{"compound": "Cd3SeTe2(100) surface", "space_group": "I-4m2", "system": "film thickness 9.0 Å", "method": "PBEsol", "electron affinity [eV]": 4.1}
{"compound": "wurtz-stannite SnCdLi2S4", "system": "Cl_{S} (site 2 of 3), substituted fraction x = 1/16", "method": "SevenNet-l3i5+D3(BJ) (machine-learned potential)", "substitution energy [eV]": -0.5}
{"compound": "BiRb3(0001) surface", "space_group": "P6_3/mmc", "system": "film thickness 17.4 Å", "method": "PBE", "specific surface energy [J m-2]": 0.1}
{"compound": "GaInO3", "system": "(100)-oriented film, slab thickness of about 13 Å, indexed in the ordered cell, In atoms nearest the surface replaced with Al", "method": "HSE06@PBE", "electron affinity [eV]": 4.2}
{"compound": "ordered Zr0.5Ti0.5N(110) surface", "space_group": "P4/mmm", "system": "film thickness 8.8 Å", "method": "vdW-DF", "calculated bandgap [eV]": 0.0}
{"compound": "ThBaTe4", "space_group": "C2/m", "system": "S_{Te} (next to 1 Te), substituted fraction x = 1/24", "method": "r2SCAN", "lattice parameter a [angstrom]": 16.32, "b-axis length [angstrom]": 6.488, "cell parameter along the c axis [angstrom]": 10.48, "mean distance between the dopant and the closest atom [angstrom]": 2.471, "volume change per atom [%]": -0.927}
{"compound": "CrMo3N4(10-10) surface", "space_group": "P-3m1", "system": "film thickness 4.9 Å", "method": "PBEsol", "remark": "doubtful", "specific surface energy [J m-2]": 1.8}
{"compound": "marcasite-type nickel diantimonide(010) surface", "system": "film thickness 15.9 Å", "method": "r2SCAN", "remark": "doubtful: it includes the strain energy of another functional's geometry", "specific surface energy [J m-2]": 0.8}